Computed values

cubic Y2O3 in Ia-3, no. 206, Al-H pair (Al_Y–H_i), charge +2, spin 1/2, on the Y site with 6 O at a mean 2.28 Å, about C1 symmetry, nucleus: Y with 6 O at 2.23 to 2.37 Å, 2.25 Å from the atom with the most spin by DD-PBE0 on HSE06 geometries (remark: the isotropic part lacks core polarization) -> isotropic ⁸⁹Y hyperfine coupling a 8.57 MHz, axial ⁸⁹Y hyperfine coupling b (A∥ = a + 2b) 0.18 MHz